RPBE ΔSCF on r2SCAN+rVV10 geometries run on pristine W(110), Cl atom (bonded to 3 W of the surface; one of 3 alike) of the adsorbed product of the step TiCl2* → TiCl* + Cl* (earlier: TiCl4 dissociates at its bond to Cl, then the fragment gives Cl to the face), adsorption density 0.88 nm⁻² (remark: not checked against measurements; the product may have lower forms) finished: BE(Cl 2p3/2) + Φ(adsorbate-free surface) − BE(Cl 2p3/2, Cl bonded to Ti in TiCl4 gas) = -1.61 eV
HSE06 ΔSCF on r2SCAN+rVV10 geometries run on α-quartz SiO2(0001) with 9.7 geminal silanols per nm², Cl atom (in Cl5Si2; bonded to Si; one of 5 alike) of the adsorbed product of the step O-H* + Si2Cl6 → O-Si(SiCl3)Cl2* + HCl (SiCl3 = trichlorosilyl), coverage 0.70 per nm² (remark: not checked against measurements; the product may have lower forms) finished: Cl 2p3/2 binding energy minus that of Cl bonded to Si in gaseous Si2Cl6 = -0.49 eV
PBEsol ΔSCF on r2SCAN+rVV10 geometries run on pristine Mo(110), Cl atom (bonded to 3 Mo of the surface) of reacted WOCl4 (split into Cl3OW (on Mo) and Cl (on Mo)), adsorption density 0.89 nm⁻² (remark: not checked against measurements; other products may be lower) finished: BE(Cl 2p3/2) + Φ(adsorbate-free surface) − BE(Cl 2p3/2, Cl bonded to W in WOCl4 gas) = -1.84 eV
PBEsol ΔSCF on r2SCAN+rVV10 geometries run on clean monoclinic ZrO2(-111) surface, Cl atom (bonded to Al, and to Zr of the surface) of intact adsorbed AlMe2Cl, adsorption density 0.75 nm⁻² (remark: not checked against measurements) finished: Cl 2p3/2 chemical shift referenced to Cl bonded to Al in gas-phase DMAC (dimethylaluminum chloride) = -1.28 eV
HSE06 ΔSCF on r2SCAN+rVV10 geometries run on hydroxyl-covered monoclinic HfO2(001) with a bridging OH density of 7.6 × 10¹⁴ cm⁻², Cl atom (bonded to Hf, and to Hf of the surface) of intact adsorbed HfCl4, adsorption density 0.95 nm⁻² (remark: not checked against measurements; partly dissociated, with a bond stretched by over 18%) finished: Cl 2p3/2 binding energy minus that of Cl bonded to Hf in gaseous HfCl4 = -2.81 eV
PBEsol ΔSCF on r2SCAN+rVV10 geometries run on bare cubic TaN(100), distorted, Cl atom (bonded to Si) of intact adsorbed Si2Cl6, coverage 0.65 per nm² (remark: not checked against measurements; the thin slab distorts; the surface is metastable, as it has a lower form; partly dissociated, with a bond stretched by over 18%; the slab is probably too thin, so it may be 0.4 eV off; a charge-transfer final state, so the main line may lie higher) finished: BE(Cl 2p3/2) + Φ(adsorbate-free surface) − BE(Cl 2p3/2, Cl bonded to Si in Si2Cl6 gas) = -3.20 eV
RPBE ΔSCF on r2SCAN+rVV10 geometries run on bare Ir(111), Cl atom (bonded to W, and to Ir of the surface; Cl-W 2.40 Å, Cl-surface Ir 2.40 Å; one of 2 alike) of intact adsorbed WCl5, coverage 0.98 per nm² (remark: not checked against measurements) finished: BE(Cl 2p3/2) + Φ(adsorbate-free surface) − BE(Cl 2p3/2, Cl bonded to H in HCl gas) = -3.45 eV
PBEsol ΔSCF on r2SCAN+rVV10 geometries run on bare wurtzite ZnO(10-10), Cl atom (bonded to Mo) of intact adsorbed MoO2Cl2, coverage 0.75 per nm² (remark: not checked against measurements; partly dissociated, with a bond stretched by over 18%; at best metastable, as a reacted form is lower; less sure, as electrons probably drifted into a level that the hole pulls down) finished: Cl 2p3/2 binding energy minus that of Cl bonded to Mo in gaseous MoO2Cl2 = -2.35 eV
r2SCAN ΔSCF on r2SCAN+rVV10 geometries run on F-covered AlN(0001) (3 F per 4 topmost Al), Cl atom (bonded to B) of intact adsorbed BCl3, adsorption density 1.00 nm⁻² (remark: not checked against measurements; the slab has an unscreened polarization field; a bond of the surface opens) finished: Cl 2p3/2 binding energy minus that of Cl bonded to B in gaseous BCl3 = -0.97 eV, ΔBE_initial(Cl 2p3/2) vs. Cl bonded to B in BCl3(g) = -0.02 eV, Cl 2p3/2 core-level shift minus its initial-state part, relative to Cl bonded to B in gas-phase BCl3 = -0.95 eV
PBEsol ΔSCF on r2SCAN+rVV10 geometries run on bare Pt(111), Cl atom (bonded to 3 Pt of the surface) of the adsorbed product of the step MoOCl4 → MoOCl3* + Cl*, coverage 0.94 per nm² (remark: not checked against measurements; the program warned about the relaxation's electronic state; the product may have lower forms) finished: BE(Cl 2p3/2) + Φ(adsorbate-free surface) − BE(Cl 2p3/2, Cl bonded to Mo in MoOCl4 gas) = -1.45 eV
PBEsol ΔSCF on r2SCAN+rVV10 geometries run on bare (10-10)-oriented β-Si3N4 surface, Cl atom (bonded to Si, and to Si of the surface) of intact adsorbed SiCl4, adsorption density 0.76 nm⁻² (remark: not checked against measurements; at best metastable, as a reacted form is lower) finished: Cl 2p3/2 binding energy minus that of Cl bonded to Si in gaseous SiCl4 = 0.51 eV
RPBE ΔSCF on r2SCAN+rVV10 geometries run on bare Rh(111), Cl atom (bonded to 3 Rh of the surface; one of 2 alike) of the adsorbed product of the step WCl4* → WCl3* + Cl* (earlier: WCl5 dissociates at its bond to Cl), coverage 1.01 per nm² (remark: not checked against measurements; the product may have lower forms) finished: BE(Cl 2p3/2) + Φ(adsorbate-free surface) − BE(Cl 2p3/2, Cl bonded to H in HCl gas) = -3.81 eV
PBEsol ΔSCF on r2SCAN+rVV10 geometries run on bare α-Al2O3(0001), Cl atom (bonded to Sn, and to Al of the surface) of intact adsorbed SnCl4, coverage 0.73 per nm² (remark: not checked against measurements; partly dissociated, with a bond stretched by over 18%; at best metastable, as a reacted form is lower) finished: Cl 2p3/2 binding energy minus that of Cl bonded to Sn in gaseous SnCl4 = -1.98 eV
HSE06 ΔSCF on r2SCAN+rVV10 geometries run on pristine p(2×2)-reconstructed Si(100) with buckled dimers, Cl atom (in ClMoO2; bonded to Mo) of reacted MoO2Cl2 (split into ClMoO2 (on Si) and Cl (on Si)), adsorption density 0.85 nm⁻² (remark: not checked against measurements; other products may be lower) finished: Cl 2p3/2 binding energy minus that of Cl bonded to Mo in gaseous MoO2Cl2 = -2.72 eV
PBEsol ΔSCF on r2SCAN+rVV10 geometries run on pristine Co(0001), Cl atom (bonded to Al, and to 2 Co of the surface) of intact adsorbed AlMe2Cl, adsorption density 1.19 nm⁻² (remark: not checked against measurements; partly dissociated, with a bond stretched by over 18%; at best metastable, as a reacted form is lower) finished: core-level Cl 2p3/2 binding-energy shift (relative to Cl bonded to Al in gaseous AlMe2Cl, after adding the adsorbate-free surface's work function) = -1.47 eV
r2SCAN ΔSCF on r2SCAN+rVV10 geometries run on bare Cu(111), Cl atom (bonded to In, and to Cu of the surface; one of 3 alike) of intact adsorbed InCl3, coverage 1.14 per nm² (remark: not checked against measurements; at best metastable, as a reacted form is lower) finished: BE(Cl 2p3/2) + Φ(adsorbate-free surface) − BE(Cl 2p3/2, Cl bonded to In in InCl3 gas) = -3.24 eV, Cl 2p3/2 BE shift, initial-state part (adsorbate-free surface WF added, reference: Cl bonded to In in gas-phase InCl3) = -0.44 eV, Cl 2p3/2 BE shift due to final-state effects, referenced to Cl bound to In in InCl3 vapor (WF of the adsorbate-free surface added to the BE) = -2.80 eV
PBEsol ΔSCF on r2SCAN+rVV10 geometries run on bare Cu2O(111), Cl atom (in Cl4Si2; bonded to Si, and to Cu of the surface) of reacted Si2Cl6 (split into Cl4Si2 (on Cu and O) and 2 × Cl (on Cu)), coverage 0.81 per nm² (remark: not checked against measurements; another termination may be more stable; the surface is metastable, as it has a lower form; other products may be lower) finished: Cl 2p3/2 binding energy minus that of Cl bonded to Si in gaseous Si2Cl6 = -1.32 eV
r2SCAN ΔSCF on r2SCAN+rVV10 geometries run on Ru(0001)-(2×2) with 0.25 ML of O in hcp sites, Cl atom (bonded to Ge; one of 3 alike) of intact adsorbed GeCl4, adsorption density 0.99 nm⁻² (remark: not checked against measurements; at best metastable, as a reacted form is lower) finished: BE(Cl 2p3/2) + Φ(adsorbate-free surface) − BE(Cl 2p3/2, Cl bonded to Ge in GeCl4 gas) = -2.05 eV, Cl 2p3/2 BE shift, initial-state part (adsorbate-free surface WF added, reference: Cl bonded to Ge in gas-phase GeCl4) = 0.52 eV, Cl 2p3/2 BE shift due to final-state effects, referenced to Cl bound to Ge in GeCl4 vapor (WF of the adsorbate-free surface added to the BE) = -2.57 eV
HSE06 ΔSCF on r2SCAN+rVV10 geometries run on (2×1)-reconstructed Si0.5Ge0.5(100) with each dimer atom capped by a single H, Cl atom (in Cl3In; bonded to In, and to Si of the surface) of reacted InCl3 (inserted into a surface Ge-Si bond), adsorption density 0.82 nm⁻² (remark: not checked against measurements; one random arrangement of the alloy; other products may be lower) finished: Cl 2p3/2 binding energy minus that of Cl bonded to In in gaseous InCl3 = -1.59 eV
HSE06 ΔSCF on r2SCAN+rVV10 geometries run on clean hexagonal 4H-SiC(11-20), Cl atom (bonded to Hf; Cl-Hf 2.33 Å) of intact adsorbed HfCl4, adsorption density 0.93 nm⁻² (remark: not checked against measurements) finished: Cl 2p3/2 binding energy minus that of Cl bonded to Hf in gaseous HfCl4 = -1.60 eV
r2SCAN ΔSCF on r2SCAN+rVV10 geometries run on OH-terminated bixbyite In2O3(111) with a bridging OH density of 3.4 nm⁻², Cl atom (bonded to In of the surface; accepting an H bond from O) of reacted HCl (split into Cl (on In) and H (on O)), adsorption density 0.56 nm⁻² (remark: not checked against measurements; other products may be lower) finished: Cl 2p3/2 binding energy minus that of Cl bonded to H in gaseous HCl = -4.53 eV, ΔBE_initial(Cl 2p3/2) vs. Cl bonded to H in HCl(g) = -1.68 eV, Cl 2p3/2 core-level shift minus its initial-state part, relative to Cl bonded to H in gas-phase HCl = -2.85 eV
HSE06 ΔSCF on r2SCAN+rVV10 geometries run on amorphous Ta2O5 surface at a coverage of 4.7 OH per nm², Cl atom (in AlCl2; bonded to Al) of the adsorbed product of the step O-H* + AlCl3 → O-AlCl2* + HCl, adsorption density 0.79 nm⁻² (remark: not checked against measurements; one small patch, and a learned potential made the glass; the surface is metastable, as it has a lower form; the product may have lower forms) finished: Cl 2p3/2 binding energy minus that of Cl bonded to Al in gaseous AlCl3 = -3.50 eV
RPBE ΔSCF on r2SCAN+rVV10 geometries run on clean NiSi(010) surface (indexed in Pnma with b as the shortest axis), Cl atom (bonded to Si, and to Ni of the surface) of intact adsorbed SiMe2Cl2, adsorption density 0.89 nm⁻² (remark: not checked against measurements; the thin slab distorts; the surface is metastable, as it has a lower form; at best metastable, as a reacted form is lower) finished: core-level Cl 2p3/2 binding-energy shift (relative to Cl bonded to Si in gaseous SiMe2Cl2, after adding the adsorbate-free surface's work function) = -0.82 eV
r2SCAN ΔSCF on r2SCAN+rVV10 geometries run on bare Pd(111), Cl atom (bonded to 3 Pd of the surface; one of 2 alike) of reacted Cl2 (split into 2 × Cl (on Pd)), coverage 0.95 per nm² (remark: not checked against measurements; other products may be lower) finished: Cl 2p3/2 XPS BE shift (ref. Cl bonded to Cl in Cl2 gas, adsorbate-free surface WF added) = -4.63 eV, initial-state component of the Cl 2p3/2 binding-energy shift with respect to Cl bonded to one other Cl in the free Cl2 molecule (vacuum-referenced by adding the adsorbate-free surface's work function) = -0.55 eV, final-state contribution ΔE_final to the Cl 2p3/2 BE shift from Cl bonded to a neighboring Cl in gaseous Cl2 (vacuum-referenced by adding the adsorbate-free surface's work function) = -4.08 eV
RPBE ΔSCF on r2SCAN+rVV10 geometries run on pristine Al(111), Cl atom (in BCl2; bonded to B, and to Al of the surface) of the adsorbed product of the step BCl3 → BCl2* + Cl*, adsorption density 0.91 nm⁻² (remark: not checked against measurements; the product may have lower forms) finished: BE(Cl 2p3/2) + Φ(adsorbate-free surface) − BE(Cl 2p3/2, Cl bonded to B in BCl3 gas) = -3.37 eV
r2SCAN ΔSCF on r2SCAN+rVV10 geometries run on pristine (101) facet of anatase TiO2, Cl atom (bonded to Si, and to Ti of the surface; one of 2 alike) of intact adsorbed SiH2Cl2, adsorption density 0.86 nm⁻² (remark: not checked against measurements; at best metastable, as a reacted form is lower) finished: Cl 2p3/2 binding energy minus that of Cl bonded to Si in gaseous SiH2Cl2 = -0.43 eV, ΔBE_initial(Cl 2p3/2) vs. Cl bonded to Si in SiH2Cl2(g) = 0.96 eV, Cl 2p3/2 core-level shift minus its initial-state part, relative to Cl bonded to Si in gas-phase SiH2Cl2 = -1.39 eV
HSE06 ΔSCF on r2SCAN+rVV10 geometries run on pristine GaN (10-10) facet, Cl atom (bonded to N of the surface) of reacted Cl2 (split into Cl (on N) and Cl (on Ga)), adsorption density 1.01 nm⁻² (remark: not checked against measurements; other products may be lower; less sure, as electrons probably drifted into a level that the hole pulls down) finished: Cl 2p3/2 BE shift (reference: Cl attached to Cl in Cl2 vapor) = -2.71 eV